crystal  space group  functional  result
Pd2CuIn  P4/mmm  DFT (r2SCAN)  density of states within about 0.2 eV of the Fermi level 0.210 states/eV per atom
Ba2SnBi5  I4mm  PET-OMat-S (machine-learned potential)  lowest optical phonon at the zone centre (negative if imaginary) 17.98 cm⁻¹